{"compound": "amorphous InGaZnO4 of low density (5.24 g/cm³)", "system": "O atom (of a hydroxyl; neighbours Ga at 1.86 Å (which has 4 O), Ga at 1.93 Å (4 O); H at 0.997 Å; 1.0 Å from the defect) at interstitial H (charge +1; as a hydroxyl; nearest metals Ga at 2.4 Å, Ga at 2.5 Å, Zn at 2.9 Å, Zn at 3.1 Å and Ga at 3.2 Å)", "method": "LAK with a full core hole on r2SCAN geometries", "remark": "such values missed their lab check; a learned potential made the glass", "shift of the onset of the O K-edge absorption (relative to the same atom without the defect) [eV]": 1.65, "shift of the centroid of the O K-edge absorption (relative to the same atom without the defect) [eV]": 1.17}
{"compound": "amorphous Ga-Zn oxide (Ga:Zn = 1:1)", "system": "O atom (neighbours Zn at 1.98 Å (which has 4 O), Zn at 1.98 Å (4 O), Zn at 2.01 Å (4 O), Zn at 2.03 Å (4 O); 2.69 Å from the defect) at an O vacancy (charge +2; the missing O was bonded to 1 Ga and 2 Zn; nearest metals Zn at 1.9 Å, Ga at 2.4 Å, Zn at 2.4 Å, Ga at 2.7 Å and Zn at 2.8 Å)", "method": "LAK with a full core hole on r2SCAN geometries", "remark": "such values missed their lab check; a learned potential made the glass", "shift of the onset of the O K-edge absorption (relative to the same atom without the defect) [eV]": 0.39, "shift of the centroid of the O K-edge absorption (relative to the same atom without the defect) [eV]": -0.08}
{"compound": "amorphous In-Ga-Zn oxide (In:Ga:Zn = 2:1:2)", "system": "O atom (of a hydroxyl; neighbours In at 2.07 Å (which has 6 O), In at 2.17 Å (5 O); H at 0.979 Å; 0.98 Å from the defect) at interstitial H (charge +1; as a hydroxyl; nearest metals In at 2.5 Å, In at 2.5 Å, In at 2.7 Å, Zn at 3.0 Å and In at 3.3 Å)", "method": "r2SCAN with half a core hole", "remark": "such values missed their lab check; a learned potential made the glass", "shift of the onset of the O K-edge absorption (relative to the same atom without the defect) [eV]": 1.97, "shift of the centroid of the O K-edge absorption (relative to the same atom without the defect) [eV]": 1.46}